Simulation summary

Compound & Symmetry & Theory & Phonon-limited resistivity at 300 K [μΩ cm] & observed \\
\hline
HfSiTi & #139 & r2SCAN & 34.1 & - \\
LaPt2Sn & #166 & PBEsol & 20.4 & - \\
W2C & P-31m & PBEsol & 38.7 & W2C (α): resistivity = 80 μΩ cm (298 K) \\
VMoIrCu & Pmmm & r2SCAN & 17.0 & - \\